molecular O₂ at an interstitial site in a-InGaZnO₄ generated with a cooling rate of 270 K/ps, at a site beside a void where it rests at charge 0 as a triplet O2 molecule, with O bonded to no metal, and O bonded to no metal; DD-PBE0 (remark: a learned potential made the glass; not checked against measurements, and a related check on crystals missed; one site in one model; includes a lasting rearrangement of the glass); (0/-2) level's depth below the conduction band minimum: 1.23 eV; (0/-1) level's depth below the conduction band minimum: 1.14 eV; (-1/-2) level's depth below the conduction band minimum: 1.31 eV